HfZrO4 [Pc, monoclinic], titanium substituting for hafnium adjacent to a hydrogen interstitial defect (Ti_Hf–H_i), polar orthorhombic phase, Hf and Zr in alternate (001) planes, charge +1, atom: Ti with 7 O at 1.97 to 2.23 Å and 1 H at 2.34 Å, part of the defect
functional: HSE06 ΔSCF on r2SCAN geometries
remark: such values missed their lab check, which had only other elements
core-level Ti 2p binding-energy shift (relative to Ti on Hf's site at charge 0): 0.37 eV

monoclinic HfO2, calcium substituting for hafnium adjacent to titanium substituting for hafnium (Ca_Hf–Ti_Hf), charge -2, atom: Ti with 7 O at 1.78 to 2.56 Å, part of the defect
functional: PBEsol ΔSCF on r2SCAN geometries
remark: such values missed their lab check, which had only other elements
core-level Ti 2p binding-energy shift (relative to Ti on Hf's site at charge 0): -0.56 eV

4H-SiC, titanium substituting for silicon adjacent to a hydrogen interstitial defect (Ti_Si–H_i), 4H polytype, charge +1, on the Si site with 4 C at 1.88 to 1.89 Å, atom: Ti with 1 H at 1.88 Å, 4 C at 1.96 to 2.15 Å and 3 Si at 2.56 to 2.57 Å, part of the defect
functional: r2SCAN ΔSCF
remark: such values missed their lab check, which had only other elements
core-level Ti 2p binding-energy shift (relative to Ti on Si's site at charge 0): 0.27 eV
initial-state part of the Ti 2p shift (relative to Ti on Si's site at charge 0): 0.31 eV
final-state (screening) part of the Ti 2p shift (relative to Ti on Si's site at charge 0): -0.04 eV

rutile (TiO2), fluorine substituting for oxygen adjacent to a titanium vacancy defect (F_O–v_Ti), charge -3, atom: Ti with 5 O at 1.78 to 2.10 Å and 1 F at 1.95 Å, 1.9 Å from the defect
functional: HSE06 ΔSCF on r2SCAN geometries
remark: such values missed their lab check, which had only other elements
core-level Ti 2p binding-energy shift (relative to the perfect crystal): -0.16 eV